Within DFT-PBEsol, the (11-20) surface of SnZnSeTe (space group R3m) (4.1 Å film) is found to have a mean distance to the nearest neighbour of 2.549 Å, a distance between the film's outermost nuclei of 2.481 Å and a shortest distance between two atoms of 2.411 Å.
The (010) surface of BaSrF2I2 (space group P21/m) (6.8 Å film) was studied in DFT-PBEsol, where its mean distance to the nearest neighbour equals 2.662 Å, its distance between the film's outermost nuclei equals 4.940 Å and its shortest distance between two atoms equals 2.232 Å.
Within PBE+D3(BJ), a freestanding sheet of TiSnS4 (space group C2/m) (2-layer slab) is found to have a mean distance to the nearest neighbour of 2.463 Å, a height between the outermost atoms of 8.624 Å and a mean spacing of the layers of 5.687 Å.
The (100) surface of MnP-type NiSi (space group Pnma) (10.2 Å film) was studied in DFT-PBEsol, where its mean distance to the nearest neighbour equals 2.263 Å, its distance between the film's outermost nuclei equals 9.269 Å and its shortest distance between two atoms equals 2.223 Å.
Within DFT-PBEsol, a (11-20)-oriented InAlN2 surface (space group P3m1) (6.6 Å slab) is found to have a mean distance to the nearest neighbour of 1.907 Å, a distance between the film's outermost nuclei of 5.318 Å and a shortest distance between two atoms of 1.814 Å.
Within DFT-PBE, the (11-20) surface of Li4CdP2 (space group R-3m) (6.6 Å film) is found to have a mean distance to the nearest neighbour of 2.430 Å and a distance between the film's outermost nuclei of 4.639 Å.
Within DFT-PBEsol, the (110) surface of TaC (space group F-43m) (11.9 Å film) is found to have a mean distance to the nearest neighbour of 2.045 Å, a distance between the film's outermost nuclei of 10.29 Å and a shortest distance between two atoms of 2.008 Å.
Within DFT-PBE, a (110)-oriented NaC surface (space group I4_1/acd) (9.6 Å slab) is found to have a mean distance to the nearest neighbour of 1.900 Å, a distance between the film's outermost nuclei of 8.085 Å and a shortest distance between two atoms of 1.262 Å.
a (010)-oriented TiTaSi4 surface (space group Amm2) (7.1 Å slab) was studied in DFT-PBE, where its mean distance to the nearest neighbour equals 2.478 Å, its distance between the film's outermost nuclei equals 5.923 Å and its shortest distance between two atoms equals 2.360 Å.
Within DFT-PBEsol, a (0001)-oriented Fe2Mn surface (space group P-3m1) (11.9 Å slab) (remark: not the ground state; doubtful) is found to have a mean distance to the nearest neighbour of 2.371 Å, a distance between the film's outermost nuclei of 9.796 Å and a shortest distance between two atoms of 2.350 Å.
a (11-20)-oriented CdMgTe2 surface (space group P3m1) (4.6 Å slab) was studied in DFT-PBE, where its mean distance to the nearest neighbour equals 2.763 Å, its distance between the film's outermost nuclei equals 2.847 Å and its shortest distance between two atoms equals 2.747 Å.
Within DFT-PBEsol, a (010)-oriented TiPtNiAl3 surface (space group Amm2) (7.8 Å slab) is found to have a mean distance to the nearest neighbour of 2.582 Å, a distance between the film's outermost nuclei of 6.097 Å and a shortest distance between two atoms of 2.444 Å.
Within DFT-PBE, a (010)-oriented Cd3ZnS2Se2 surface (space group Cm) (4.2 Å slab) is found to have a mean distance to the nearest neighbour of 2.416 Å, a distance between the film's outermost nuclei of 2.630 Å and a shortest distance between two atoms of 2.259 Å.
Within DFT-PBEsol, the (010) surface of TaWGe2Si2 (space group Amm2) (9.3 Å film) is found to have a mean distance to the nearest neighbour of 2.590 Å, a distance between the film's outermost nuclei of 7.484 Å and a shortest distance between two atoms of 2.518 Å.
a (11-20)-oriented Ti2PtNiGe2 surface (space group R3m) (8.1 Å slab) was studied in DFT-PBEsol, where its mean distance to the nearest neighbour equals 2.389 Å, its distance between the film's outermost nuclei equals 6.165 Å and its shortest distance between two atoms equals 2.332 Å.
Within DFT (r2SCAN), a (010)-oriented Zn3S2Se surface (space group Imm2) (11.6 Å slab) is found to have a mean distance to the nearest neighbour of 2.312 Å, a distance between the film's outermost nuclei of 9.976 Å and a shortest distance between two atoms of 2.260 Å.
The (100) surface of ZrO2 (space group Pca21) (5.3 Å film) was studied in DFT-PBEsol, where its mean distance to the nearest neighbour equals 2.004 Å, its distance between the film's outermost nuclei equals 4.498 Å and its shortest distance between two atoms equals 2.000 Å.
Within DFT-PBE, the (11-20) surface of Sc3InN4 (space group R-3m) (8.1 Å film) is found to have a mean distance to the nearest neighbour of 2.157 Å, a distance between the film's outermost nuclei of 6.630 Å and a shortest distance between two atoms of 2.060 Å.
a (100)-oriented Pb5S4Se surface (space group Immm) (8.6 Å slab) was studied in DFT-PBE, where its mean distance to the nearest neighbour equals 2.777 Å, its distance between the film's outermost nuclei equals 6.569 Å and its shortest distance between two atoms equals 2.753 Å.
Within DFT-PBEsol, a (11-20)-oriented NiAs-type ZrTe surface (space group P6_3/mmc) (7.4 Å slab) is found to have a mean distance to the nearest neighbour of 2.806 Å, a distance between the film's outermost nuclei of 6.065 Å and a shortest distance between two atoms of 2.732 Å.
Within DFT (r2SCAN), a (11-20)-oriented GaAlNAs surface (space group R3m) (5.4 Å slab) is found to have a mean distance to the nearest neighbour of 1.999 Å, a distance between the film's outermost nuclei of 4.525 Å and a shortest distance between two atoms of 1.798 Å.
Within DFT (r2SCAN), a (110)-oriented KHg2 surface (space group Imma) (8.6 Å slab) is found to have a mean distance to the nearest neighbour of 3.204 Å, a distance between the film's outermost nuclei of 7.957 Å and a shortest distance between two atoms of 3.025 Å.
Within DFT-PBEsol, a (110)-oriented AlN surface (space group F-43m) (7.7 Å slab) is found to have a mean distance to the nearest neighbour of 1.843 Å, a distance between the film's outermost nuclei of 6.175 Å and a shortest distance between two atoms of 1.787 Å.
The (10-10) surface of LiMg2 (space group R32) (4.7 Å film) was studied in DFT-PBE, where its mean distance to the nearest neighbour equals 2.947 Å, its distance between the film's outermost nuclei equals 4.065 Å and its shortest distance between two atoms equals 2.684 Å.
a (100)-oriented rutile WO2 surface (12.5 Å slab) was studied in DFT-PBE, where its mean distance to the nearest neighbour equals 1.951 Å, its distance between the film's outermost nuclei equals 12.61 Å and its shortest distance between two atoms equals 1.882 Å.
Within DFT-PBEsol, a (100)-oriented LaNi2Ge2 surface (space group I4/mmm) (4.2 Å slab) is found to have a mean distance to the nearest neighbour of 2.407 Å, a distance between the film's outermost nuclei of 2.582 Å and a shortest distance between two atoms of 2.344 Å.
Within DFT-PBE, a (101)-oriented KInTe2 surface (space group I4/mcm) (11.4 Å slab) is found to have a mean distance to the nearest neighbour of 2.978 Å, a distance between the film's outermost nuclei of 9.827 Å and a shortest distance between two atoms of 2.652 Å.
a (110)-oriented MoGeSi surface (space group I4mm) (9.2 Å slab) was studied in DFT-PBEsol, where its mean distance to the nearest neighbour equals 2.550 Å, its distance between the film's outermost nuclei equals 7.086 Å and its shortest distance between two atoms equals 2.498 Å.
a (110)-oriented Ti2GaAl surface (space group Pmmm) (4.6 Å slab) was studied in DFT-PBEsol, where its mean distance to the nearest neighbour equals 2.711 Å, its distance between the film's outermost nuclei equals 2.472 Å and its shortest distance between two atoms equals 2.651 Å.
Within DFT-PBEsol, a (010)-oriented CaMgSi surface (space group Pnma) (8.8 Å slab) is found to have a mean distance to the nearest neighbour of 2.762 Å, a distance between the film's outermost nuclei of 6.753 Å and a shortest distance between two atoms of 2.620 Å.
Within DFT-PBEsol, the (110) surface of ZrTaC2 (space group P4/mmm) (4.6 Å film) is found to have a mean distance to the nearest neighbour of 2.194 Å, a distance between the film's outermost nuclei of 2.291 Å and a shortest distance between two atoms of 2.115 Å.
Within DFT-PBE, a (001)-oriented CrB-type CaSi surface (11.7 Å slab) is found to have a mean distance to the nearest neighbour of 2.748 Å, a distance between the film's outermost nuclei of 10.22 Å and a shortest distance between two atoms of 2.381 Å.